Simulation summary

formula  system  method  nuclear quadrupole coupling constant (NQCC) of gallium-69 [MHz]  asymmetry parameter η  integrated spin magnetization in the atom's Voronoi volume [electrons]
alpha-gallium mononitride  substitutional copper on the gallium site, charge -1, spin 1/2, about Cs symmetry, nucleus: Ga with 4 N at 1.90 to 1.96 Å, 3.17 Å from the atom with the most spin, mean of 2 alike  DFT-HSE06  -15.2  0.15  -0.001